First-principles data

Compound & Symmetry & System & Theory & Remark & Result \\
\hline
TaDyO$_4$ & P2/c, No. 13 & - & SCAN & not the ground state & maximum spin magnetic moment on a single atom 4.911 μB \\
HfN & P63/mmc & started as NiAs type & WC & - & electronic DOS in a window of about ±0.2 eV centered on the Fermi energy 0.367 states/eV per atom \\